| compound | system | functional | remark | result |
|---|---|---|---|---|
| amorphous Ga-Zn oxide (Ga:Zn = 1:5) | O atom (bonded to 4 Zn; 2.88 Å from the defect) at an O vacancy holding one H (charge -1; as H on metal; the missing O was bonded to 5 Zn; nearest metals Zn at 2.0 Å, Zn at 2.0 Å, Zn at 2.2 Å, Zn at 2.4 Å and Zn at 2.5 Å) | r2SCAN | such values missed their lab check; a learned potential made the glass; it may ionize in a larger cell; metals trap two of the electrons, and in HSE06 such forms are almost never as stable as charge +1 | oxygen-17 quadrupolar coupling C_Q -2.64 MHz; quadrupole asymmetry parameter η 0.25 |
| a-In–Ga–Zn–O with cation ratio In:Ga:Zn = 10:1:1 | O atom (bonded to 3 In and 1 Zn; 2.96 Å from the defect) at an O vacancy (charge +2; the missing O was bonded to 2 In and 1 Zn; nearest metals Zn at 2.2 Å, In at 2.3 Å, In at 2.9 Å, Ga at 3.0 Å and In at 3.6 Å) | r2SCAN | such values missed their lab check; a learned potential made the glass | oxygen-17 quadrupolar coupling C_Q -1.67 MHz; quadrupole asymmetry parameter η 0.84 |
| amorphous Ga-Zn oxide (Ga:Zn = 1:1) | O atom (bonded to 1 Ga and 2 Zn; 3.93 Å from the defect) at an O vacancy (charge +2; the missing O was bonded to 4 Zn; nearest metals Zn at 2.3 Å, Zn at 2.5 Å, Zn at 2.7 Å, Zn at 2.7 Å and Ga at 3.3 Å) | HSE06 on r2SCAN geometries | such values missed their lab check; a learned potential made the glass | oxygen-17 quadrupolar coupling C_Q 5.30 MHz |
| a-In–Ga–Zn–O with cation ratio In:Ga:Zn = 2:1:3 | O atom (bonded to 1 In, 1 Ga and 2 Zn; 2.75 Å from the defect) at an O vacancy (charge +2; the missing O was bonded to 2 In and 1 Zn; nearest metals In at 2.3 Å, In at 2.5 Å, Zn at 2.8 Å, Ga at 2.9 Å and Ga at 3.0 Å) | LAK on r2SCAN geometries | such values missed their lab check; a learned potential made the glass | oxygen-17 quadrupolar coupling C_Q -4.15 MHz |
| a-In–Ga–Zn–O with cation ratio In:Ga:Zn = 1:2:1 | O atom (bonded to 1 Ga and 2 Zn; to 1 In, 1 Ga and 2 Zn without the defect; 3.08 Å from the defect) at an O vacancy (charge 0; the missing O was bonded to 1 In, 1 Ga and 1 Zn; nearest metals Ga at 1.7 Å, In at 1.8 Å, Zn at 1.9 Å, Ga at 3.7 Å and In at 4.0 Å) | HSE06 on r2SCAN geometries | such values missed their lab check; a learned potential made the glass | oxygen-17 quadrupolar coupling C_Q 5.19 MHz |
| a-In–Ga–Zn–O with cation ratio In:Ga:Zn = 3:2:1 | O atom (bonded to 2 In and 1 Ga at 1.83 to 2.13 Å), defect-free quenched configuration #7 | r2SCAN | such values missed their lab check; a learned potential made the glass | oxygen-17 quadrupolar coupling C_Q 5.20 MHz; quadrupole asymmetry parameter η 0.24 |
| amorphous In-Zn-O with In:Zn = 5:1 | O atom (bonded to 4 In; 3.61 Å from the defect) at an O vacancy (charge +2; the missing O was bonded to 3 In; nearest metals In at 2.5 Å, In at 2.6 Å, In at 2.6 Å, In at 3.4 Å and In at 3.4 Å) | HSE06 on r2SCAN geometries | such values missed their lab check; a learned potential made the glass | oxygen-17 quadrupolar coupling C_Q -3.21 MHz |
| In2O3 (amorphous) | O atom (bonded to 4 In; 3.89 Å from the defect) at an O vacancy holding one H (charge +1; as H on metal; the missing O was bonded to 4 In; nearest metals In at 1.9 Å, In at 2.2 Å, In at 2.2 Å, In at 2.7 Å and In at 3.4 Å) | HSE06 on r2SCAN geometries | such values missed their lab check; a learned potential made the glass | oxygen-17 quadrupolar coupling C_Q -2.77 MHz |
| a-In–Ga–Zn–O with cation ratio In:Ga:Zn = 5:1:6 | O atom (bonded to 1 Ga and 2 Zn; 3.67 Å from the defect) at interstitial H (charge +1; as a hydroxyl; nearest metals Zn at 2.4 Å, Ga at 2.5 Å, In at 2.7 Å, In at 2.7 Å and In at 3.0 Å) | HSE06 on r2SCAN geometries | such values missed their lab check; a learned potential made the glass; includes a lasting rearrangement of the glass | oxygen-17 quadrupolar coupling C_Q 3.73 MHz |
| a-In–Ga–Zn–O with cation ratio In:Ga:Zn = 1:3:2 | O atom (bonded to 1 Ga and 3 Zn; 3.68 Å from the defect) at interstitial H (charge -1; as a hydroxyl; nearest metals Zn at 2.3 Å, Zn at 2.4 Å, Ga at 2.6 Å, In at 2.6 Å and In at 3.0 Å) | LAK on r2SCAN geometries | such values missed their lab check; a learned potential made the glass; metals trap two of the electrons, and in HSE06 such forms are almost never as stable as charge +1 | oxygen-17 quadrupolar coupling C_Q -2.84 MHz |
| amorphous In-Zn-O with In:Zn = 1:1 | O atom (bonded to 2 In and 2 Zn; 2.83 Å from the defect) at an O vacancy with one H 4.2 Å away (charge +1; as H on metal; the missing O was bonded to 3 In and 1 Zn; the metals nearest to the vacant site are In at 2.0 Å, In at 2.3 Å, In at 2.5 Å, Zn at 2.6 Å and Zn at 2.6 Å) | r2SCAN | such values missed their lab check; a learned potential made the glass | oxygen-17 quadrupolar coupling C_Q -2.36 MHz; quadrupole asymmetry parameter η 0.61 |
| a-In–Ga–Zn–O with cation ratio In:Ga:Zn = 1:1:2 | O atom (bonded to 1 Ga and 2 Zn at 1.82 to 1.89 Å) (the higher in coupling of 2 such), defect-free quenched configuration #7 | HSE06 on r2SCAN geometries | such values missed their lab check; a learned potential made the glass | oxygen-17 quadrupolar coupling C_Q 5.86 MHz |